LDA predicts that orthorhombic MoSe3 (space group Imma, no. 74) has a volume of 21.8 Å³/atom.
PBEsol predicts that monoclinic F8SiSr2 (space group C2/m, no. 12) has a lowest optical phonon at the zone centre (negative if imaginary) of 78.79 cm⁻¹, a mean electronic relative permittivity of 2.137 and a long-wavelength refractive index (mean over directions) of 1.462.
r2SCAN predicts that tetragonal Fe7N2Zn (space group I4/mmm, no. 139) (remark: doubtful: two programs disagree under PBEsol) has a net magnetic moment of 1.83 μB/atom.
v2-sregTM predicts that monoclinic AuInTe4 (space group C2/m, no. 12) (+3% biaxial strain parallel to (001), zero out-of-plane strain) has a density of states within about 0.2 eV of the Fermi level of 0.516 states/eV per atom.
PBEsol+DMFT gives Heusler Co2FeGa a largest lasting moment of a d shell in the paramagnet of 2.603 μB and a largest instantaneous moment of a d shell of 2.803 μB.
WC gives delta′-NTi2 (space group I4_1/amd, no. 141) a density of states within about 0.2 eV of the Fermi level of 0.421 states/eV per atom.
r2SCAN predicts that tetragonal BaHgIn3 (space group I-4m2, no. 119) has a density of states within about 0.2 eV of the Fermi level of 0.382 states/eV per atom, a shear modulus (Hill average) of 12.53 GPa, a Young's modulus (Hill average) of 34.01 GPa, an elastic constant C11 of 55.26 GPa, an elastic constant C12 of 23.98 GPa and an elastic constant C13 of 35.38 GPa.
SOGGA11 gives In3Sn2 (space group P-3m1) a volume of 29.6 Å³/atom.
LDA predicts that tetragonal Ag3PtSc4 (space group P4/mmm, no. 123) has a formation energy of -0.57 eV/atom.
evGW0@r2SCAN gives SbNO (space group Cc) a computed band gap of 3.20 eV.
PBEsol gives orthorhombic In4P3Sb (space group Pmm2, no. 25) an elastic Debye temperature of 259.4 K.
LDA gives InGa (space group P4/mmm) a formation energy of 0.04 eV/atom.
HSE06 predicts that tetragonal AgCu2Zn4 (space group I4/mmm, no. 139) has a computed band gap of 0.00 eV.
MACE-MPA-0 (machine-learned potential) predicts that orthorhombic N4Sc3Ti (space group Cmmm, no. 65) has a volume of 10.9 Å³/atom.
r2SCAN predicts that trigonal MgSSe3Zn3 (space group P3m1, no. 156) has a static dielectric constant of 8.6.
DD-RSH-CAM gives trigonal F6Li2Sn (space group P-31m, no. 162) a computed smallest direct gap of 12.33 eV.
PBEsol predicts that tetragonal CsLiS (space group P4/nmm, no. 129) (remark: doubtful) has a hole mass (harmonic mean over directions) of 1.190 m_e.
r2SCAN predicts that monoclinic LiSScSe (space group Cc, no. 9) (remark: doubtful) has a hole mass (harmonic mean over directions) of 3.086 m_e.
HISS gives trigonal CPbSiSn (space group P3m1, no. 156) a lowest optical phonon at the zone centre (negative if imaginary) of 30.51 cm⁻¹.
r2SCAN+rVV10 gives FePt2Ni (space group P4/mmm) (-0.75% uniaxial strain along [001]) a net magnetic moment of 1.29 μB/atom.
PBEsol predicts that Ti2Ni5Pd (space group C222) (remark: doubtful: it relaxed to a cell whose proportions differ from the given one's by over 8%) has a volume of 11.9 Å³/atom.
r2SCAN+rVV10 gives trigonal GeS3Se3Zr2 (space group P3m1, no. 156) ((10-10) plane strained biaxially by +0.75%) a lowest optical phonon at the zone centre (negative if imaginary) of 20.93 cm⁻¹.
r2SCAN predicts that monoclinic Be2Hg2MgS6Zn (space group Cm, no. 8) has a hole mass (harmonic mean over directions) of 0.606 m_e, a highest zone-centre vibration of the computed cell of 567.7 cm⁻¹ and an energy of mixing from MgHg2Zn3S6 and MgHg2Be3S6 in the Cm structure of 3.000 meV/atom.
B1WC predicts that rhombohedral LuMg2NbO6 (space group R3, no. 146) has a computed smallest direct gap of 5.312 eV.
r2SCAN predicts that trigonal CGeSi (space group P3m1, no. 156) (uniaxial strain ∥ [0001]: -3%) (remark: without LO-TO splitting) has a highest zone-center phonon frequency of 782 cm-1.
SG4 predicts that triclinic Ge2P4RuSn2 (space group P1, no. 1) has a hole mass (harmonic mean over directions) of 1.293 m_e and an energy of mixing from Ge4RuP4 and Sn4RuP4 in the P1 structure of 32.69 meV/atom.
r2SCAN predicts that hexagonal CuHfP (space group P-6m2, no. 187) has a lowest optical phonon at the zone centre (negative if imaginary) of 114.1 cm⁻¹.
PET-OMAD-S (machine-learned potential) gives BaPtInSn2 (space group Imm2) (+0.8% biaxial strain in the (001) plane) a volume of 26.5 Å³/atom.
PBEsol gives cubic F6He2SrTi (space group Fm-3m, no. 225) a shear modulus (Hill average) of 20.25 GPa, a Young's modulus (Hill average) of 53.98 GPa, an elastic constant C11 of 140.6 GPa, an elastic constant C12 of 10.36 GPa and an elastic constant C44 of 6.69 GPa.
PBEsol gives CuPN2 (space group I-42d) (+2.4% uniaxial strain along [001], other dimensions held) a computed smallest direct gap of 2.065 eV.
SevenNet-0 (machine-learned potential) predicts that rhombohedral GaO2Sn (space group R-3m, no. 166) has a formation energy of -1.39 eV/atom.
r2SCAN gives cubic Cs3IO (space group Pm-3m, no. 221) a hole mass (harmonic mean over directions) of 1.026 m_e.